When quaternary Heusler AlCoFeV is calculated with r2SCAN meta-GGA, the electrons per atom (filled shells, V 3d) is 3.9, the band centre from the Fermi level (filled shells, V 3d) is -2.54 eV, the electrons per atom (filled shells, Fe 3d) is 7.0, the band centre from the Fermi level (filled shells, Fe 3d) is -2.14 eV, the electrons per atom (filled shells, Co 3d) is 7.9 and the band centre from the Fermi level (filled shells, Co 3d) is -2.63 eV.

When Au4BaSi2 (Cmmm, #65) is calculated with r2SCAN meta-GGA, the states at the Fermi level per eV per atom of its element (Ba 5d) is 0.55, the states at the Fermi level per eV per atom of its element (Au 5d) is 0.087 and the states at the Fermi level per eV per atom of its element (Si 3p) is 0.40.

We ran r2SCAN meta-GGA on PdNdSb (P63/mmc, #194) and found that its volume is 24.4 Å³ per atom.

When InAuPdTi (F-43m, #216) is calculated with r2SCAN meta-GGA, the reflectance (450 nm) is 45 %, the reflectance (550 nm) is 46 %, the reflectance (633 nm) is 40 % and the reflectance (650 nm) is 39 %.